Calculated properties

compound & case & functional & remark & result \\
\hline
Si28B6P4O75 model of BPSG with three B and two P for every 14 Si & reaction B-O + H2 → B-H + H-O of one molecule with one B-O bond, at one 1.35 Å bond picked for a low transition state, with the attacked B bonded to 3 O, and the leaving O to 1 B and 1 Si at an angle of 134° to the bond, with the molecule beside it, before it reacts & r2SCAN+rVV10 & the glass is a bond-switching model & atoms-in-molecules (AIM) charge on the B undergoing attack 2.44 e; atoms-in-molecules (AIM) net charge of the leaving oxygen -1.61 e; QTAIM charge of the molecule's attacking H atom -0.08 e; q_Bader(transferred H) 0.09 e \\
threefold-coordinated (sp²) amorphous BN & reaction B-N + HF → B-F + H-N of one molecule with one B-N bond, at one 1.44 Å bond picked as typical, with the attacked B bonded to 3 N, and the leaving N to 3 B at angles of 104° and 120° to the bond, before the molecule comes & r2SCAN+rVV10 & the glass is a bond-switching model & atoms-in-molecules (AIM) charge on the B undergoing attack 2.25 e; atoms-in-molecules (AIM) net charge of the leaving nitrogen -2.25 e \\